Simulation summary

crystal, space group, case, functional, result
monoclinic Al1 As1 Ga2 Sb2, P2₁, "Zn at the Ga position (Zn_{Ga}) (next to 4 Sb), substituted fraction x = 1/8", GGA-PBEsol, substitution energy E_sub 0.4 eV
monoclinic Pb1 Si1 Sn2, Cm, -, GGA-PBEsol, "electronic density of states near the Fermi level (within about 0.4 eV) 0.139 states/eV per atom; E_mix (ref. SiSn and PbSn, both Cm) 53.86 meV/atom"
Fe2Co3Ag3, P4mm, "Ni substituting for Fe (4-fold site), 25% Ni", GGA-PBE, electronic density of states near the Fermi level (within about 0.4 eV) 0.833 states/eV per atom; near-E_F spin polarization -59.25 %; total spin moment per cell 18.61 μ_B; max. atomic spin moment m_s 2.818 μ_B
WMoS2Te2, P3m1, "Bi substituting for W, 1 in 4", GGA-PBEsol, calculated E_LUMO − E_HOMO 0.000 eV